Simulation summary

Calculations on vacancy-trapped boron in nickel (Ni) [Fm-3m] (ferromagnetic state, vacancies in thermal equilibrium, B2H6 and H2 partial pressures both 1 bar, provided no compound forms) with r2SCAN on rescaled RPBE geometries (remark: not checked against measurements; this functional tends to overestimate metals' moments; beyond the dilute limit, so only a formal value) yield a log10 of the boron solubility (atoms per host atom) at 400 °C of 0.4 and a log10 of the boron solubility (atoms per host atom) at 800 °C of 3.0.

With DFT (r2SCAN), we obtain for vacancy-trapped boron in wolfram (W) [Pm-3n] (lowest-energy W site, thermal-equilibrium vacancies, p(B2H6) = p(H2) = 1 bar, no compound formed) (remark: not checked against measurements) a log10 of the boron solubility (atoms per host atom) at 100 °C of -26.4, a log10 of the boron solubility (atoms per host atom) at 400 °C of -11.9 and a log10 of the boron solubility (atoms per host atom) at 800 °C of -5.0.

Calculations on a boron interstitial in Al3Ru2 [I4/mmm] (p(B2H6) = p(H2) = 1 bar, assuming no compound formation) with RPBE on rescaled r2SCAN geometries (remark: not checked against measurements) yield a log10 of the boron solubility (atoms per host atom) at 100 °C of -7.2.

With DFT (r2SCAN), we obtain for vacancy-trapped boron in gold (Au) [Fm-3m] (equilibrated vacancies, P_B2H6 = P_H2 = 1 bar, provided no compound phase forms) (remark: not checked against measurements) a log10 of the boron solubility (atoms per host atom) at 100 °C of -21.8, a log10 of the boron solubility (atoms per host atom) at 400 °C of -9.3 and a log10 of the boron solubility (atoms per host atom) at 800 °C of -3.4.